According to DFT-PBEsol, a neutral vacancy on the bismuth sublattice (5-fold site) in Bi<sub>4</sub>Pt<sub>2</sub>Rh (space group #12) (supercell of 28 atoms) has a D(E) averaged from about 0.4 eV below to about 0.4 eV above E<sub>F</sub> of 0.519 states/eV per atom. At the DFT-r2SCAN level, YRu2 (space group P63/mmc) shows a D(E) averaged from about 0.4 eV below to about 0.4 eV above E<sub>F</sub> of 1.025 states/eV per atom. According to HLE17, RuFe<sub>4</sub>Si<sub>7</sub> (space group #38) (dopants on mutually distant sites) has a D(E) averaged from about 0.4 eV below to about 0.4 eV above E<sub>F</sub> of 0.597 states/eV per atom. At the DFT-PBEsol level, CuPt<sub>2</sub>Mo (space group #65) shows a D(E) averaged from about 0.4 eV below to about 0.4 eV above E<sub>F</sub> of 0.568 states/eV per atom. At the HSEsol level, B2 RuV shows a D(E) averaged from about 0.4 eV below to about 0.4 eV above E<sub>F</sub> of 1.181 states/eV per atom. At the r²SCAN+SOC level, a neutral vacancy on the magnesium sublattice in Al<sub>7</sub>La<sub>3</sub>Mg<sub>2</sub> (space group #166) (supercell of 48 atoms) shows a D(E) averaged from about 0.4 eV below to about 0.4 eV above E<sub>F</sub> of 0.398 states/eV per atom. At the DFT-HSE06 level, Nb<sub>7</sub>TaN<sub>4</sub> (space group #156) shows a D(E) averaged from about 0.4 eV below to about 0.4 eV above E<sub>F</sub> of 0.323 states/eV per atom. According to HISS, a bismuth atom occupying a zirconium lattice site (8-fold site) in Mn5Si3-type Zr<sub>5</sub>Si<sub>3</sub> (x_Bi = 10%) has a D(E) averaged from about 0.4 eV below to about 0.4 eV above E<sub>F</sub> of 0.484 states/eV per atom. According to mBEEF, Bi<sub>2</sub>Pt<sub>7</sub>CaP<sub>2</sub> (space group #139) has a D(E) averaged from about 0.4 eV below to about 0.4 eV above E<sub>F</sub> of 0.348 states/eV per atom. At the DFT-PBEsol level, Al<sub>3</sub>Co<sub>3</sub>NbW (space group #99) shows a D(E) averaged from about 0.4 eV below to about 0.4 eV above E<sub>F</sub> of 0.883 states/eV per atom. According to DFT-PBEsol, Gd<sub>3</sub>MgO (space group #166) has a D(E) averaged from about 0.4 eV below to about 0.4 eV above E<sub>F</sub> of 1.217 states/eV per atom and a largest local magnetic moment (spin contribution) of 6.967 μ_B. At the EV93 level, a platinum atom occupying a silver lattice site (10-fold site) in Ga<sub>4</sub>Ag<sub>6</sub>Ca (space group #187) (site fraction 1/18) shows a D(E) averaged from about 0.4 eV below to about 0.4 eV above E<sub>F</sub> of 0.368 states/eV per atom. According to DFT-r2SCAN, a neutral Se vacancy (site 3 of 3) in NbW3S2Se6 (space group Imm2) (24-atom cell) has a D(E) averaged from about 0.4 eV below to about 0.4 eV above E<sub>F</sub> of 0.375 states/eV per atom. According to DFT-r2SCAN, Na substituting for Pt in CoPt3 (space group Pm-3m) (1 in 24) has a D(E) averaged from about 0.4 eV below to about 0.4 eV above E<sub>F</sub> of 0.765 states/eV per atom, an electron spin polarization in an energy window around E<sub>F</sub> of -20.65 %, a cell spin magnetic moment of 23.14 μ_B and a largest local magnetic moment (spin contribution) of 2.280 μ_B. According to r²SCAN+rVV10, a neutral vacancy on the germanium sublattice (6-fold site) in HfNi<sub>6</sub>Ge<sub>4</sub> (space group #187) (supercell of 33 atoms) has a D(E) averaged from about 0.4 eV below to about 0.4 eV above E<sub>F</sub> of 0.526 states/eV per atom. At the vdW-DF-cx level, LaPt4Zn (space group Cmmm) shows a D(E) averaged from about 0.4 eV below to about 0.4 eV above E<sub>F</sub> of 0.425 states/eV per atom.